First-principles data

| compound | symmetry | system | method | remark | calculated band gap reduction [eV] | valence band maximum relative to that of the perfect crystal [eV] | CBM shift relative to the perfect crystal [eV] |
|---|---|---|---|---|---|---|---|
| InP | P6_3mc, No. 186 | I3 (T2) fault on the (0001) plane, periodic images 55 Å apart | HSE06 on r²SCAN geometries | a shift away from the gap comes only from the repetition | 0.011 | -0.003 | -0.014 |
| SZn | P6_3mc, No. 186 | four-layer cubic inclusion on (0001), both boundaries taken together, periodic images 56 Å apart | r2SCAN | not checked against measurements; a shift away from the gap comes only from the repetition | 0.025 | -0.001 | -0.026 |
| SiC | P63mc | quadruple Shockley stacking fault (4,4) on (0001), 4H polytype, Zhdanov numbers counted towards the Si face, repeated every 60 Å | TASK on r²SCAN geometries | not checked against measurements | 0.554 | 0.048 | -0.506 |
| CdS | P6_3mc, No. 186 | (0001) I2 intrinsic stacking fault, 2% biaxial tensile strain in the plane, periodic repeat of 46 Å | r2SCAN | not checked against measurements | 0.037 | 0.012 | -0.025 |
| AlN | P6_3mc, No. 186 | (11-20) prismatic stacking fault, translation 1/2[1-101], fault repeat distance of 30 Å | r2SCAN | not checked against measurements; a shift away from the gap comes only from the repetition | 0.220 | -0.001 | -0.222 |
| GaN | F-43m, No. 216 | coherent (111) twin boundary, rotation-type twin, boundary-to-boundary separation 34 Å | r2SCAN | not checked against measurements; a shift away from the gap comes only from the repetition | -0.006 | 0.006 | 0.013 |
| Si | P6_3/mmc, No. 194 | extrinsic-type stacking fault on the (0001) plane, periodic images 54 Å apart | HSE06 on r²SCAN geometries | a shift away from the gap comes only from the repetition | -0.023 | -0.021 | 0.002 |